Crystal, Space group, System, Theory, Remark, Result, measured
B2 MgLa, Pm-3m, "(110) surface, 16.8 Å film", GGA-PBE, -, calculated energy gap 0.00 eV, "bulk MgLa (Pm-3m): band gap 0 eV (a metal, no gap)"
cuprite Cu2O, -, "(111) slab, film thickness 7.3 Å", GGA-PBEsol, -, calculated energy gap 0.60 eV, "bulk Cu2O (cuprite, Pn-3m): band gap 2.0 eV"
rhombohedral ordered In0.5Al0.5As0.5Sb0.5, "R3m, no. 160", "Sn_In, on 1 of 7 sublattice sites", r2SCAN+rVV10, doubtful: it includes the strain energy of another functional's geometry, ΔE_sub 1.24 eV, -
thortveitite-type Mg2As2O7, "C2/m, no. 12", "(110) slab, film thickness 10.2 Å", r2SCAN+rVV10, -, electron affinity χ 3.91 eV, -
Li2Au3Sn, C2/m, "(010) surface, 8.4 Å film", GGA-PBE, -, mean nearest-neighbour distance 2.759 Å; extent of the slab's atomic coordinates along the surface normal 6.617 Å; shortest interatomic distance 2.720 Å, -
cubic GaIn2K, "F-43m, no. 216", -, RPBE, -, frequency of the highest optical mode at Γ in the computed cell 146.0 cm⁻¹, -
AlN, -, "Si substituting for Al in a sheet, 1 in 16", WC, "doubtful: the k-mesh, or the interpolation on it, may be too coarse", total spin moment per cell 0.491 Bohr magnetons; maximum site-projected spin moment 0.027 Bohr magnetons, -
trigonal Ge4CSi3, "P3m1, no. 156", -, GFN1-xTB (tight binding), -, V/N 20.3 Å3/atom, -
Ga6Te2SeS3, -, atomically thin sheet, MACE-MPA-0 (machine-learned potential), -, heat of formation -0.55 eV/atom, -
monoclinic ordered HfSSe0.5Te0.5, "Pm, no. 6", "atomically thin sheet, layer count 1", r2SCAN+D3(BJ), -, VBM depth below vacuum 5.15 eV, -
orthorhombic LiRbO, "Pnma, no. 62", -, SevenNet-0 (machine-learned potential), -, heat of formation -1.38 eV/atom, -
tetragonal Cu2AgNi, "I-4m2, no. 119", -, GGA-PBEsol, without LO-TO splitting, highest phonon wavenumber at q = 0 (without LO–TO splitting) 263 cm⁻¹, -
trigonal ordered Hg0.5Zn0.5O, "P3m1, no. 156", "(11-20) slab, film thickness 5.0 Å", PBE+D3, doubtful: it includes the strain energy of another functional's geometry, surface energy 0.94 J/m^2, -
hexagonal Pb3Mg, "P-6m2, no. 187", "(11-20) slab, film thickness 5.3 Å", GGA-PBEsol, doubtful, average DOS within approximately ±0.2 eV of the Fermi level 0.492 states/eV per atom, -
rock-salt ZnO, -, -, GW (G0W0@PBE), -, calculated energy gap 2.36 eV, "ZnO (hexagonal): band gap 3.2 eV (300 K, direct)"
monoclinic Hf5CP3N, "Cm, no. 8", -, LAK, -, average DOS within approximately ±0.4 eV of the Fermi level 0.310 states/eV per atom, -
YSc, P-6m2, "(11-20) surface, 6.9 Å film", GGA-PBE, -, average DOS within approximately ±0.2 eV of the Fermi level 1.754 states/eV per atom, -
CV2, -, "film, in (10-10) orientation,, approx. thickness 10 Å, Ta instead of the outermost V", GGA-PBE, -, magnetization M 0.00 μB/atom, -
TiN, -, "(110) slab, film thickness 4.5 Å", MEAM (force field), -, surface energy 2.64 J/m^2, -
monoclinic AgAsO2, "C2, no. 5", "(001) slab, film thickness 12.6 Å", HSE06@PBE, -, VBM depth below vacuum 6.07 eV, -
hexagonal MgTe, "P63mc, no. 186", "(10-10) slab, film thickness 8.0 Å", GGA-PBE, -, electron affinity χ 3.66 eV, -
NiAs, -, "film, in (11-20) orientation,, approx. thickness 7 Å, Cr instead of the outermost Ni", GGA-PBEsol, -, mean nearest-neighbour distance 2.394 Å; thickness t measured between outermost atomic centres 5.407 Å; nearest-neighbour separation between a substitutional atom and the host film 2.376 Å, -
rhombohedral AlIn2Sc4N7, "R3m, no. 160", -, GGA-PBEsol, -, calculated largest gap near E_F 0.918 eV; calculated electronic gap between occupied and empty levels 0.918 eV, -
orthorhombic NiFe3B4, "Pmn21, no. 31", -, revPBE, -, calculated energy gap 0.00 eV, -
tetragonal SrHfO3, I4/mcm, "(100) surface, 5.8 Å film", MACE-MPA-0 (machine-learned potential), -, surface energy 1.04 J/m^2, -
cubic ordered Sn0.5Ge0.5, "F-43m, no. 216", "(110) slab, hydrogen-terminated film, 11.0 Å thick", r2SCAN meta-GGA, -, electron affinity χ 4.01 eV, -
M'-TaYO4, "P2/c, no. 13", "(010) slab, film thickness 16.6 Å", SevenNet-l3i5 (machine-learned potential), -, surface energy 0.59 J/m^2, -
Hf3TiO8, Immm, -, GGA-PBEsol, -, calculated E_g (direct) 2.546 eV, -
BaHfFe2Si2, P4mm, "neutral Hf vacancy, 24-atom cell, from the pure elements", GGA-PBE, -, energy of formation 2.19 eV, -
Ca4TeSe3, Pm-3m, -, PBEsol+D3(BJ), -, frequency of the highest optical mode at Γ in the computed cell 254.6 cm⁻¹; alloy formation enthalpy from the Fm-3m parent compounds CaSe and CaTe 39.24 meV/atom, -
orthorhombic ordered W0.25Mo0.75Te2, "Pmm2, no. 25", "neutral V_Te (site 3 of 4), 24-atom supercell, elemental reference states", DFT-LDA, doubtful: it includes the strain energy of another functional's geometry, energy of formation 3.24 eV, -
SiGe, P-6m2, "(11-20) surface, 7.8 Å film, hydrogen-capped", GLLB-SC, -, calculated E_g (direct) 2.938 eV, -